Q: What does r2SCAN give for dissolved Cd in AlOs (Pm3̄m) (rich limits set by the pure elements or spontaneous vacancies, ignoring other compounds) (remark: this method missed its lab check; this route is in doubt)?
A: The equilibrium activation energy of diffusion by Os vacancies, from its most stable site (Os-rich) is 4.25 eV, the equilibrium activation energy of diffusion by Al vacancies, from its most stable site (Os-rich) is 7.18 eV, the equilibrium activation energy of diffusion by Os vacancies, from its most stable site (Al-rich) is 3.36 eV and the equilibrium activation energy of diffusion by Al vacancies, from its most stable site (Al-rich) is 9.83 eV.